Calculated properties

compound & system & functional & remark & Fermi contact term for ¹¹⁵In [MHz] & principal hyperfine parameter A$_{ii}$ of ¹¹⁵In (smallest in magnitude) [MHz] & principal hyperfine parameter A$_{ii}$ of ¹¹⁵In (second largest in magnitude) [MHz] & strongest principal hyperfine coupling to the indium-115 nucleus [MHz] \\
\hline
reduced-density amorphous InGaZnO$_4$ (ρ = 5.24 g cm⁻³) & In atom (neighbours O at 2.08, 2.14, 2.26 and 2.31 Å; nearest metal Zn at 3.21 Å; 1.8 Å from the defect) with the most spin in its sphere at an O vacancy (charge +1; the missing O was bonded to 1 In, 1 Ga and 1 Zn; nearest metals In at 1.8 Å, Zn at 2.1 Å, Ga at 2.8 Å, In at 3.0 Å and Ga at 3.3 Å) & HSE06 on r²SCAN geometries & not checked against measurements; a learned potential made the glass; this method's Ga and In couplings were 30 to 70% too small in two measured radicals; the isotropic part lacks core polarization; this form is never the stable one in HSE06 & 5254 & 5157 & 5159 & 5446 \\
amorphous In-Ga-Zn oxide (In:Ga:Zn = 1:2:1) & In atom (neighbours O at 2.05, 2.09, 2.13, 2.19, 2.23 and 2.59 Å; nearest metal Ga at 2.79 Å; 4.06 Å from the defect) at interstitial H (charge 0; as H on metal; nearest metals Zn at 1.7 Å, Ga at 2.3 Å, Ga at 2.6 Å, Ga at 2.9 Å and Ga at 3.0 Å) & DFT-r2SCAN & a learned potential made the glass; this method's Ga and In couplings were 30 to 70% too small in two measured radicals; the isotropic part lacks core polarization; this form is never the stable one in HSE06 & -20.5 & -17.6 & -21.6 & -22.4 \\
amorphous In-Ga mixed oxide with a molar In-to-Ga ratio of 1:2 & In atom (neighbours O at 2.06, 2.09, 2.10, 2.14 and 2.22 Å; nearest metal Ga at 3.13 Å; 2.52 Å from the defect) at interstitial H (charge 0; as H on metal; nearest metals Ga at 2.1 Å, Ga at 2.5 Å, In at 2.5 Å, Ga at 2.6 Å and Ga at 3.1 Å) & LAK on r²SCAN geometries & a learned potential made the glass; the isotropic part lacks core polarization; this form is never the stable one in HSE06 & -93.0 & -92.0 & -94.0 & -95.0 \\
amorphous In-Ga oxide (In:Ga = 1:1) & In atom (neighbours O at 2.07, 2.13, 2.14 and 2.26 Å; nearest metal Ga at 2.93 Å; 1.91 Å from the defect) at an O vacancy (charge +1; the missing O was bonded to 2 In and 1 Ga; nearest metals Ga at 1.7 Å, In at 1.9 Å, In at 2.7 Å, Ga at 3.1 Å and Ga at 3.3 Å) & HSE06 on r²SCAN geometries & not checked against measurements; a learned potential made the glass; this method's Ga and In couplings were 30 to 70% too small in two measured radicals; the isotropic part lacks core polarization; this form is never the stable one in HSE06 & 1682 & 1614 & 1617 & 1813 \\